DFT results

Zr_Hf at the (100) twin boundary in monoclinic HfO2, defect charge 0, 1 atom per 1.10 nm² of GB plane
functional: r2SCAN meta-GGA
remark: not checked against measurements
solute segregation energy to the energetically preferred site from a substitutional site in bulk HfO2 (negative if bound): 0.00 eV